formula, system, theory, remark, reaction energy with each species adsorbed separately [eV]
reaction Ru(cymene)(tmm)* + O* → Ru(cyclo[C(C(CH3)2)CHCHC(CH3)CHCH])(tmm)* + OH* on Ru(0001), "cymene: p-cymene, tmm: trimethylenemethane", rev-vdW-DF2, this method puts whole depositions too far uphill, -2.37
the reaction SiHCl* → SiCl* + H* on Mo(321), -, RPBE//rev-vdW-DF2, not checked against measurements, -0.56